Simulation summary

Formula, Case, Functional, Remark, Result
(101) surface of α-cristobalite SiO2 with a single-silanol density of 4.9 nm⁻², "C atom (bonded to H, O and 2 C) of intact adsorbed InMe2(OiPr), θ = 0.61 nm⁻²", r2SCAN on r2SCAN+rVV10 geometries, "at best metastable, as a reacted form is lower", "Bader charge of C (ground state) 0.52 e; Bader charge of C (with the core hole, counting its charge) -0.57 e; adsorbate's gain of Bader electrons with the core hole (which overstates the charge transfer) 0.08"
4H-silicon carbide, "gallium atom occupying a silicon lattice site adjacent to a vanadium atom occupying a silicon lattice site, 4H polytype, charge 0, on the Si site with 4 C at 1.89 to 1.90 Å and the Si site with 4 C at 1.88 to 1.89 Å, atom: C with 1 V at 1.87 Å, 2 Si at 1.87 Å and 1 Ga at 2.05 Å, 1.9 Å from the defect", DFT (r2SCAN), -, Bader charge of C (ground state) -2.09 e; change in the Bader charge of C (from the perfect crystal) 0.68 e